compound & symmetry & system & theory & result \\
\hline
MgCd2Zn2Se5 & No. 160 & (11-20) surface plane, 4.1 Å thin film & HSE06 hybrid DFT & computed band gap Eg 3.18 eV \\
CaCl2 & - & slab cut parallel to the (101) plane, roughly 14 angstroms thick & DFT (PBEsol) & E_vac − E_CBM 2.16 eV \\
CsAcSSe & No. 160 & (11-20) surface plane, 8.9 Å thin film & HSE06 hybrid DFT & E_vac − E_CBM 1.55 eV \\
TiCu2Sb & No. 123 & germanium at the antimony position (GeSb), substitution level 1/8 & HSE06 hybrid DFT & electronic DOS in a window of about ±0.4 eV centered on the Fermi energy 0.344 states/eV per atom \\